Computed values

According to r2SCAN+rVV10, the GeN3Ti4 (10-13) surface (space group #194) has a surface energy of 2.27 J m-2.